Calculated properties

Al(acac)Cl adsorbed on Al/Ru-terminated RuAl(110), acac: acetylacetonate
functional: rev-vdW-DF2
C-H bond length within the adsorbate: 1.21 Å
longest C-C bond length within the adsorbate: 1.50 Å
longest Al-O bond length within the adsorbate: 1.88 Å
C-O bond length within the adsorbate: 1.42 Å
Al-Cl bond length within the adsorbate: 2.13 Å